formula, space group, system, method, remark, result
PtAl₂, #225, "free-standing [100] NW (diameter 0.82 nm), wire stoichiometry Al₁₂Pt₆, 18 atoms in the 1D unit cell, temperature 300 K, axial current flow", RPBE on rescaled r2SCAN geometries, not checked against measurements, "G_ball 3.96 G₀; Sharvin conductance per unit area 0.573 ×10¹⁵ S/m²; ballistic conductance per unit area relative to bulk 0.638; bulk-normalized conductivity (CRTA, same τ as bulk) 0.384"
Pt₂Si, #139, "free-standing [110] NW (diameter 0.92 nm), wire stoichiometry Pt₁₆Si₈, 24 atoms in the 1D unit cell, temperature 300 K, axial current flow", DFT-r2SCAN, not checked against measurements, ballistic conductance for a Fermi level shift of -0.2 eV 3.83 G₀; ballistic conductance for a Fermi level shift of -0.1 eV 2.31 G₀; ballistic conductance for a Fermi level shift of +0.1 eV 3.31 G₀; ballistic conductance for a Fermi level shift of +0.2 eV 4.04 G₀
Al3Hf, I4/mmm, "free-standing 1.05 nm diameter [100] nanowire, D022 structure, 20 atoms per repeat, as Al15Hf5, 300 K, current along the wire", PBEsol + non-self-consistent spin-orbit coupling on rescaled r2SCAN geometries, not checked against measurements; partly reconstructed from the ideal cut, "G_ball 6.19 G₀; Sharvin conductance per unit area 0.554 ×10¹⁵ S/m²; ballistic conductance per unit area relative to bulk 1.08; bulk-normalized conductivity (CRTA, same τ as bulk) 0.685"
Ru₂Al₃, #139, "free-standing [110] NW (diameter 0.77 nm), wire stoichiometry Al₉Ru₆, 15 atoms in the 1D unit cell, temperature 300 K, axial current flow", PBEsol on rescaled r2SCAN geometries, not checked against measurements, "G_ball 4.93 G₀; Sharvin conductance per unit area 0.822 ×10¹⁵ S/m²; ballistic conductance per unit area relative to bulk 1.59; bulk-normalized conductivity (CRTA, same τ as bulk) 1.56"
Ni₂Al₃, #164, "free-standing [21̄1̄0] NW (diameter 0.85 nm), wire stoichiometry Al₁₀Ni₇, 17 atoms in the 1D unit cell, temperature 300 K, axial current flow", DFT-r2SCAN, not checked against measurements, "G_ball 3.14 G₀; Sharvin conductance per unit area 0.424 ×10¹⁵ S/m²; ballistic conductance per unit area relative to bulk 0.745; bulk-normalized conductivity (CRTA, same τ as bulk) 0.270"
Ta2N, P-3m1, "free-standing 0.62 nm diameter [10-10] nanowire, 12 atoms per repeat, as Ta8N4, 300 K, current along the wire", PBEsol + non-self-consistent spin-orbit coupling on rescaled r2SCAN geometries, "not checked against measurements; run without spin, though it may be magnetic", ballistic conductance for a Fermi level shift of -0.2 eV 0.386 G₀; ballistic conductance for a Fermi level shift of -0.1 eV 2.10 G₀; ballistic conductance for a Fermi level shift of +0.1 eV 3.32 G₀; ballistic conductance for a Fermi level shift of +0.2 eV 2.31 G₀
Ti, #194, "free-standing [21̄1̄0] NW (diameter 1.16 nm), 18-atom repeat unit, axial transport at 300 K", DFT-r2SCAN, "not checked against measurements; partly reconstructed from the ideal cut; a lower magnetic state may have been missed; magnetic here, unlike the bulk, perhaps spuriously", "G_ball 8.44 G₀; Sharvin conductance per unit area 0.616 ×10¹⁵ S/m²; ballistic conductance per unit area relative to bulk 1.01; bulk-normalized conductivity (CRTA, same τ as bulk) 0.844; relative contribution of the majority spin channel to the total ballistic conductance 51 %"